Simulation summary

Si-site C near the boundary between SiO<sub>2</sub> and polar-face 4H-SiC, within the 4H-SiC layer, 3.8 Å from its C-polar (000-1) face adjoining SiO<sub>2</sub> at interface 2, site bonded to 4 C; HISS (remark: one site in one model; shallow levels aren't counted); stable charge across the gap of 4H-SiC: 0.00 e
bare Mo(110), reaction Cu(acac)2 → Cu(acac)* + acac* (dissociative adsorption), 1.12 nm² cell; r2SCAN+rVV10 (remark: not checked against measurements); reaction energy (from the separated reactants to the product): -6.09 eV
wurtzite-type CoO(0001) surface with a bridging OH coverage of 5.7 nm⁻² (model of the native oxide of Co), reaction C5H7O2* + H2O → Hacac + OH* at a full inhibitor layer of acetylacetone (enol) (bound by Hacac + OH* → C5H7O2* + H2O; 2.8 per nm²), cell footprint 1.40 nm²; r2SCAN+rVV10 (remark: this method missed its lab check on layers' densities and losses; a higher saddle may lie on the way; a lower path may exist; the saddle may be that of another motion); transition-state energy (relative to the separated reactants): 0.54 eV
SiO<sub>2</sub>(101) in the α-cristobalite phase functionalized with Si-H groups at 4.9 nm⁻², HfCl4 adsorbed, at a gas pressure of 10 Pa, in a 1.63 nm² simulation cell; transition-state theory on HSE06-D3(BJ)//r2SCAN+rVV10 (remark: not checked against measurements); log10 of the equilibrium fractional coverage by the intact molecule, ignoring reactions (250 °C): -7.8
slab model of the cubic HfO<sub>2</sub> (111) surface (Fm-3m, free-standing, 5 cation layers), at +3% biaxial strain, bare, held to its symmetry; r2SCAN+rVV10 (remark: not checked against measurements; keeps its phase only while its symmetry is held); surface energy (mean of both faces, relative to the equally strained crystal): 1.61 J/m²; energy relative to the bulk monoclinic (P21/c) phase without strain: 729.8 meV per cation; energy above the lowest structure found for this film: 122 meV per cation; magnitude of the difference between its faces' vacuum levels: 0.00 eV
periclase (magnesium oxide), P<sub>O</sub> center, total magnetic moment 1 μB for q = +4 and 0 μB for q = +3; HSE06 + one-dimensional multiphonon theory (remark: it has rearranged away from the named sites; one charge is never the lowest (negative U); an unsure charge correction; the repulsion is overstated; such values missed their lab check badly, and real capture can be far faster); direct multiphonon capture cross-section at 300 K (hole capture at charge +3): 2.3e-23 cm²; direct multiphonon capture cross-section at 450 K (hole capture at charge +3): 2.2e-22 cm²; direct multiphonon capture coefficient at 300 K (hole capture at charge +3): 1.8e-16 cm³/s; activation energy of the capture cross-section near 300 K (hole capture at charge +3): 0.16 eV
reaction RuOF<sub>4</sub>* + Zn* → RuOF<sub>3</sub>* + ZnF* on the Ru(0001) surface; r2SCAN+rVV10//rev-vdW-DF2 (remark: this method puts whole depositions too far uphill); reaction energy (each species adsorbed separately): -0.54 eV
amorphous hydrogenated silicon carbide (a-SiC:H) containing 42 at.% hydrogen (Si<sub>40</sub>C<sub>44</sub>H<sub>60</sub> model), reaction Si-Si + H2O → Si-OH + H-Si of one molecule with one Si-Si bond, breaking one 2.4 Å bond picked to give a low-energy transition state, where the target Si bonds to 3 C and 1 Si and the outgoing Si to 3 C and 1 Si, making angles of 96°, 101° and 118° with the bond being broken; r2SCAN on r2SCAN+rVV10 geometries (remark: not checked against measurements; the glass is a bond-switching model); energy of the molecule beside the bond before it reacts (relative to the free gas and the empty glass): -0.25 eV
one manganese atom on an unsupported 1H-NbS<sub>2</sub> monolayer with a pair of sulfur vacancies stacked directly above one another in the two faces, transition-state structure for through-plane migration across the sheet; rev-vdW-DF2; deformation energy of the sheet: 1.54 eV
a shorted capacitor of polar (Pca21) Hf0.5Zr0.5O2 (001) between NbN(110) electrodes, 8 cation planes thick, ordered alloy, rock-salt NbN strained to fit the film, abrupt single-domain model, polarization counted from cubic fluorite, at the interface that the polarization points toward; r2SCAN+rVV10 (remark: not checked against measurements; the film reconstructed here); areal density of contacts from the film's O to the electrode's Nb: 15.1 per nm²; shortest length of contacts from the film's O to the electrode's Nb: 2.12 Å; mean length of contacts from the film's O to the electrode's Nb: 2.20 Å; areal density of contacts from the film's Zr to the electrode's N: 6.3 per nm²; shortest length of contacts from the film's Zr to the electrode's N: 2.14 Å; mean length of contacts from the film's Zr to the electrode's N: 2.36 Å
H atom loss from gaseous AlH<sub>2</sub>(NCO) to form AlH(NCO); ωB97M-V//ωB97X-D3(BJ) (remark: not checked against measurements); bond dissociation energy at 0 K: 3.66 eV
(0001)-oriented β-Si<sub>3</sub>N<sub>4</sub> covered by NH<sub>2</sub> and NH species at respective areal densities of 6.0 and 6.0 per nm², etch step (*N)2(*NH)Si(OH) + HCl(g) → (*N)2SiCl(OH)···*NH2 (HCl adding across the Si-N back bond (to *NH)), computational cell spanning 1.50 nm² in the surface plane; HSE06-D3(BJ)//r2SCAN+rVV10; calculated gap of the thin slab with its surface states (before the step): 4.39 eV; highest occupied level of the slab (before the step, relative to vacuum): -5.08 eV; lowest unoccupied level of the slab (before the step, relative to vacuum): -0.69 eV